Simulation summary

Li<sub>2</sub>CuAs (F-43m) / HSE06 under pressure (with r2SCAN's cells and pressures) / HSE06 minimum direct gap deformation potential dE_g^dir/d ln V: -6.01 eV
SrNbO<sub>2</sub> (P-1) / r2SCAN / ΔH<sub>f</sub>: -2.62 eV atom⁻¹
barium nitride (C2/m) / r2SCAN / net spin moment: 0.00 μ_B/atom
SrTi2H6 (P-1) / r2SCAN+rVV10 / mass density: 3.32 g/cm³ / E<sub>hull</sub> (compound itself excluded from the hull): 54 meV atom⁻¹ / cohesive energy per atom: 3.42 eV atom⁻¹ / electronic density of states at the Fermi level N(E<sub>F</sub>): 0.22 per eV per atom
NeRuAs<sub>2</sub> (P-3m1), spin polarization neglected / r2SCAN+rVV10 / average volume per atom: 19.0 Å³/atom
PNO5 (P21/m) / r2SCAN+rVV10 / mass density: 2.63 g/cm³ / E<sub>hull</sub> (compound itself excluded from the hull): 20 meV atom⁻¹ / cohesive energy per atom: 4.39 eV atom⁻¹
cadmium pyroantimonate (Imma) / HSE06 / calculated energy gap: 2.50 eV
SrRuO<sub>5</sub> (P6<sub>4</sub>22) / r2SCAN+U (remark: the magnetic order is undecided) / net spin moment: 0.05 μ_B/atom
ZrAu2Al2 (I4/mmm) / r2SCAN / average volume per atom: 18.3 Å³/atom
La<sub>4</sub>Tc<sub>3</sub>O<sub>10</sub>(OH)<sub>4</sub> (C2) / r2SCAN+rVV10 / mass density: 6.00 g/cm³ / E<sub>hull</sub> (compound itself excluded from the hull): 74 meV atom⁻¹ / cohesive energy per atom: 5.83 eV atom⁻¹
Ti5GeSb2 (I4/mcm) / r2SCAN / net spin moment: 0.00 μ_B/atom
LaYH<sub>4</sub> (R-3m) / r2SCAN / ΔH<sub>f</sub>: -0.74 eV atom⁻¹
Sr3Ni2H9 (P-3m1) / derived from the RPA on the volume (on r2SCAN's orbitals) / ρ<sub>RPA</sub>: 4.33 g/cm³
TiW2Ni (P4/nmm) / r2SCAN / ΔH<sub>f</sub>: -0.18 eV atom⁻¹
Y<sub>4</sub>InN<sub>5</sub> (I4/m) / AFQMC on the volume (with the RPA's size correction) / equilibrium volume V<sub>0</sub> from auxiliary-field QMC: 14.21 Å³/atom / AFQMC volume correction: -0.6 % / bulk modulus K calculated with AFQMC: 174 GPa
MnCoP<sub>2</sub> (Pmc2<sub>1</sub>) / r2SCAN / average volume per atom: 11.7 Å³/atom
vanadium(V) oxide (C2/m), element: O / r2SCAN / average O 1s screening shift: 1.02 eV
MoGeBi (Pnma) / r2SCAN+rVV10 / net spin moment: 0.00 μ_B/atom
AlMo(BO<sub>3</sub>)<sub>2</sub> (Pnn2) / r2SCAN+U / net spin moment: 0.00 μ_B/atom
TiAsO<sub>3</sub> (C2) / r2SCAN+U+rVV10 / average volume per atom: 13.6 Å³/atom
MgZr<sub>2</sub>CN<sub>2</sub> (P-3m1) / r2SCAN / net spin moment: 0.00 μ_B/atom
Ag<sub>2</sub>HfSiO<sub>5</sub> (P2<sub>1</sub>/c) / r2SCAN / calculated energy gap: 1.84 eV
Cu<sub>2</sub>HfO<sub>4</sub> (P-1) / r2SCAN / average volume per atom: 10.9 Å³/atom
Ca<sub>3</sub>RuInP<sub>4</sub> (P2<sub>1</sub>/m) / r2SCAN / mass density: 3.88 g/cm³ / E<sub>hull</sub> (compound itself excluded from the hull): 167 meV atom⁻¹ / cohesive energy per atom: 4.08 eV atom⁻¹ / electronic density of states at the Fermi level N(E<sub>F</sub>): 0.26 per eV per atom